Computed values

crystal & space group & theory & volume [Å³ per atom] \\
\hline
gallium(III) antimonide & P4/mmm & SCAN & 23 \\